Computed values

Calculations on an α-In2Se3-type monolayer of Al2Se3 at the transition state of uniform reversal with its dipole opposite to the polar form's (the polar form is taken with its fourfold metal below and sixfold above, in an applied vertical field D/ε0, positive upward, atoms held fixed) with r²SCAN+rVV10 (remark: not checked against measurements) yield an energy relative to its polar form at 2 V/nm of 118.95 meV per 5-atom cell.